otherwise H-covered Si(110), band of the Si-H stretch of SiH bonded to Ge and two Si (one mode per cell) beside the reacting site before the step AsH3(g) → AsH2* + H* (at two bonded surface atoms (bare Ge and bare Ge)), 1.3 nm² cell | rev-vdW-DF2 (remark: not checked against measurements) | infrared intensity (per cell, field normal to the surface): 5.8 km/mol
SiO₂(101) (α-cristobalite, 4.9 single silanols/nm²), band of the Si-O stretch of OH bonded to Hf and Si (mixed with the torsion of OH bonded to Si; 2 modes per cell) at the reacting site before the step Hf-O-H* + GaMe3 → Hf-O-GaMe2* + CH4 (earlier: HfCl4 binds at O-H and loses Cl as HCl, then H2O replaces the grafted group's Cl with OH, releasing HCl (three times)), cell area 1.6 nm² | rev-vdW-DF2 (remark: not checked against measurements) | infrared intensity (per cell, field normal to the surface): 29 km/mol
p(2×2) asymmetric-dimer phase of bare Ge(100), band of the antisymmetric deformation of CH3 bonded to C (mixed with the antisymmetric deformation of CH3 bonded to N; scissor of CH2 bonded to C and N; 9 modes per cell) at the reacting site after the step Hf(NEtMe)4 → Hf(NEtMe)3* + NEtMe*, cell area 1.3 nm² | DFT (PBEsol) (remark: not checked against measurements; another conformer than in r2SCAN+rVV10; the product may have lower forms; rough, from few k-points) | infrared intensity (per cell, summed over both in-plane directions): 370 km/mol
bare La₂O₃(0001) in its hexagonal phase, band of the symmetric Si-C stretch of CH3 bonded to Si (one mode per cell) at the reacting site after the step SiMe3(NMe2) → SiMe3* + NMe2*, cell area 1.2 nm² | r2SCAN+rVV10 (remark: not checked against measurements; the product may have lower forms) | infrared intensity (per cell, field normal to the surface): 0.2 km/mol
β-Si₃N₄(10-10) with surface densities of 4.5 nm⁻² for NH₂ and 4.5 nm⁻² for NH, band of the antisymmetric C-H stretch of CH3 bonded to N (the 3rd highest in wavenumber of 3 such; one mode per cell) at the reacting site after the step N-H* + Hf(NMe2)4 → N-Hf(NMe2)3* + HNMe2, cell area 1.3 nm² | DFT (PBEsol) (remark: not checked against measurements; the product may have lower forms; rough, from few k-points) | infrared intensity (per cell, summed over both in-plane directions): 140 km/mol
a-InGaZnO₄ terminated by OH at an areal density of 6.9 nm⁻², band of the bend of OH bonded to Ga and In (mixed with the bend of OH bonded to Ga; the lower in wavenumber of 2 such; one mode per cell) at the reacting site after the step O-AlCl2* + H2O → O-AlCl(OH)* + HCl (earlier: AlCl3 monomer binds at O-H and loses Cl as HCl), cell area 1.2 nm² | DFT (PBEsol) (remark: not checked against measurements; one small patch, and a learned potential made the glass; the product may have lower forms; rough, from few k-points) | infrared intensity (per cell, summed over both in-plane directions): 65 km/mol
AlN(10-10), with one NH2 on each top Al and one H on each top N, band of the symmetric N-H stretch of weakly hydrogen-bonded NH2 bonded to Al and Hf (one mode per cell) at the reacting site after the step N-H* + Hf(NMe2)4 → N-Hf(NMe2)3* + HNMe2, 0.9 nm² cell | r2SCAN+rVV10 (remark: not checked against measurements; noisy force constants; the product may have lower forms) | infrared intensity (per cell, field normal to the surface): 1.1 km/mol
bare (0001)-oriented Ru, band of the antisymmetric deformation of CH3 bonded to C (4 modes per cell) at the reacting site after the step ZnEt2 → ZnEt* + Et*, cell area 1.0 nm² | r2SCAN+rVV10 (remark: not checked against measurements; the product may have lower forms) | infrared intensity (per cell, field normal to the surface): 2.1 km/mol
a-HfO₂ terminated by OH at an areal density of 6.7 nm⁻², band of the bend of OH bonded to two Hf (the 4th highest in wavenumber of 4 such; one mode per cell) at the reacting site after the step O-H* + MoO2Cl2 → O-MoO2Cl* + HCl, cell area 1.2 nm² | DFT (PBEsol) (remark: not checked against measurements; one small patch, and a learned potential made the glass; the product may have lower forms; rough, from few k-points) | infrared intensity (per cell, summed over both in-plane directions): 77 km/mol
hydroxyl-terminated α-Al₂O₃(0001) (15.3 μ-OH/nm²), band of the bend of OH bonded to two Al and Hf (mixed with the bend of OH bonded to two Al; the lower in wavenumber of 2 such; 2 modes per cell) at the reacting site before the step O-H* + (O)2HfCl2* → (O)3HfCl* + HCl (earlier: HfCl4 binds at O-H and loses Cl as HCl, then the grafted group loses Cl as HCl to another O-H), cell area 1.4 nm² | DFT (PBEsol) (remark: not checked against measurements; rough, from few k-points) | infrared intensity (per cell, summed over both in-plane directions): 950 km/mol
bare (110)-oriented Mo, band of the up-and-down vibration of H bonded to three Mo (mixed with the in-plane vibration of H bonded to three Mo; one mode per cell) at the reacting site after the step OH* → O* + H* (earlier: OH is adsorbed alone), cell area 1.1 nm² | DFT (PBEsol) (remark: not checked against measurements; the product may have lower forms) | infrared intensity (per cell, field normal to the surface): 0.8 km/mol
Ir(111), with a quarter layer of O in fcc hollows (2×2), band of the bend of CH bonded to two C, Ir and Pt (mixed with the rock of CH2 bonded to C and Ir; the 4th highest in wavenumber of 4 such; 2 modes per cell) at the reacting site after the step Pt(MeCp)Me3 → C9H15Pt* + H* (Pt(MeCp)Me3 dissociates at a C-H bond of the ring's methyl), cell area 1.0 nm² | r2SCAN+rVV10 (remark: not checked against measurements; the product may have lower forms) | infrared intensity (per cell, field normal to the surface): 87 km/mol